We ran r2SCAN+U+rVV10 on MnSnVO6 (P-31c, No. 163) (remark: the magnetic order is undecided) and found that its total magnetic moment per atom is 0.44 μ_B/atom. When Nb5Fe3 (Im-3m, No. 229) is calculated with DFT (PBEsol), the G-modulus is 72 GPa and the modulus of elasticity in tension is 194 GPa. We ran r2SCAN+U on Re2TcO6 (P-31m, No. 162) and found that its stabilisation energy of spiral magnetic order with respect to the lowest-energy collinear order is 0.0 meV per magnetic atom, its magnitude of the spin-spiral wave vector q is 0 ° per nm, its deviation from collinearity of the nearest mutually rotated spins in the spin spiral is 0.00 deg and its fraction of the spin-twist energy cost canceled by competing exchange interactions is 100 %. We ran r2SCAN, contact part on HfFe4Si2 (Pnnm, No. 58) (element: Fe) and found that its Fermi contact hyperfine field at Fe is 7.8 T. When ZnCrTiSe3S (P41, No. 76) is calculated with HSE06+D3, the ΔH_f is -1.14 eV per atom. We ran r2SCAN+DMFT at 600 K with a fixed double counting, paramagnetic on CuNiGaS3 (C2221) (double counting: fixed, bands: r2scan, kelvin: 600) and found that its DMFT bandgap E_g in the PM phase is 0.0 eV, its largest long-lived local moment along one axis in paramagnetic DMFT is 0.47 μB and its largest equal-time local moment along one axis in DMFT is 1.11 μB. We ran r2SCAN+U+rVV10 on Mn3Fe4F18 (I-43m, No. 217) and found that its maximum local moment m_max is 4.29 μB, its J_s is 0.21 T and its energy of the lowest non-ferromagnetic order relative to the ferromagnetic state is -60 meV per magnetic atom. When K4FeTe3 (P213, No. 198) is calculated with r2SCAN meta-GGA, the mass per unit volume is 3.18 g/cm3, the energy relative to the most stable decomposition products is 39 meV atom⁻¹ and the cohesive energy (E_coh) is 2.82 eV per atom.